First-principles data

alpha-Al2O3 [R-3c], C on O's site next to Ga on Al's site, charge +1, spin 1/2, about C1 symmetry, nucleus: Al with 6 O at 1.81 to 2.00 Å, 2.93 Å from the atom with the most spin
functional: DD-PBE0 on HSE06 geometries
remark: this charge is never the stable one; the isotropic part lacks core polarization
isotropic ²⁷Al HFCC: 13.1 MHz
²⁷Al dipolar hyperfine coupling b (A∥ = a_iso + 2b): 1.64 MHz